DFT results

| formula | symmetry | functional | mean distance from the Ge site to its 6 nearest neighbours [Å] |
|---|---|---|---|
| Ge4S2SeTe | Cm, monoclinic | PBEsol | 2.815 |
| HgGe2ZnTe4 | C2/m | r2SCAN | 2.965 |
| GeSn3O8 | C2/m, monoclinic | r2SCAN | 1.923 |
| Ge2SSe3 | C2/m | r²SCAN+rVV10 | 2.519 |